[hybrid DFT (HSE06)] Zr₂HfCN₂ [I4/mmm], (001) surface, 13.8 Å film (remark: doubtful): work function = 2.01 eV
[HISS] Ti₂SiAsTe₂, point defect V_{Si}⁰ in a sheet, 24-atom cell: work function = 4.69 eV
[hybrid DFT (HSE06)] ZnNiY₂, slab cut parallel to the (110) plane, about 10 Å thick: work function = 3.21 eV
[HSE12s] Zn₂Pd₆B, slab cut parallel to the (111) plane, about 9 Å thick (on the ordered crystal's own axes), with Ni for the outermost Pd: work function = 4.48 eV
[DFT (r2SCAN)] CoAgCu4 [P4mm], (110) surface, 5.5 Å film: work function = 4.49 eV
[HSE12s] Ni4Cu [I4/m], (110) surface, 7.8 Å film (remark: doubtful): work function = 4.02 eV
[DFT (PBEsol)] GaNiTa [P6̄2m], (101̄0) surface, 10.9 Å film: work function = 4.34 eV
[GAM] Pd₂YbSi, slab cut parallel to the (010) plane, about 10 Å thick: work function = 3.74 eV
[v2-sregTM] YCa₃ [P4/nmm], (101) surface, 11.1 Å film: work function = 2.83 eV
[BEEF-vdW] Sc₂SiSe [R3̄m], (112̄0) surface, 5.7 Å film: work function = 4.19 eV
[DFT (PBEsol)] MgCaSb₂, slab cut parallel to the (100) plane, about 9 Å thick ({100} on the underlying tetragonal axes), with Li for the outermost Mg: work function = 3.89 eV
[hybrid DFT (HSE06)] Ir8Pt [I4/mmm], (100) surface, 4.1 Å film: work function = 4.54 eV
[HSEsol] NbRhNi [Amm2], (010) surface, 3.6 Å film: work function = 4.17 eV
[hybrid DFT (HSE06)] SrPt2ZnGe, (100) film, about 9 Å thick (on the ordered crystal's own axes): work function = 3.71 eV
[DFT (PBEsol)] ordered Ba₀.₅Sr₀.₂₅Ca₀.₂₅ [R3m], (112̄0) surface, 6.2 Å film: work function = 2.54 eV
[DFT (r2SCAN)] CrRh8 [I4/mmm], (110) surface, 11.3 Å film: work function = 4.86 eV
[hybrid DFT (HSE06)] Pt₆Y₂Si [C2/m], (001) surface, 11.7 Å film: work function = 4.64 eV
[AM05] Fe, slab cut parallel to the (0001) plane, about 8 Å thick, with Ni for the outermost Fe: work function = 4.62 eV
[DFT (r2SCAN)] Ni₄HfMg₃ [P4/mmm], (110) surface, 4.3 Å film: work function = 3.66 eV
[rVV10] Nb₂CuSe₆ [C2/m], 2D sheet, 2 layers: work function = 5.23 eV
[HISS] Sn₄PSe₃ [I4/mmm], (100) surface, 8.7 Å film (remark: doubtful): work function = 4.35 eV
[DFT (r2SCAN)] Ni4S, (001) film, about 10 Å thick, with Mn for the outermost Ni: work function = 3.64 eV
[r²SCAN+rVV10] Ni₄Co₂La₃ [C2/m], (010) surface, 5.9 Å film: work function = 3.26 eV
[SOGGA] NiFe₃Mn [I4mm], (110) surface, 7.9 Å film: work function = 4.82 eV